When FeIr2Rh (1 0 0) (I-4m2) (film thickness 3.8 Å) is calculated with PET-OMat-S (machine-learned potential), the surface energy γ is 2.55 J m⁻². When the (10-10) surface of LaAg3Zn2 (P63/mmc) (3.9 Å film) is calculated with r2SCAN meta-GGA, the surface energy γ is 0.99 J m⁻². We ran EAM (force field) on NiCuAl2 (11-20) (R3m) (film thickness 5.5 Å) and found that its surface energy γ is 1.36 J m⁻². When the (100) surface of La2Pd2In (P4/mbm) (11.7 Å film) is calculated with MACE-MPA-0 (machine-learned potential), the surface energy γ is 0.96 J m⁻².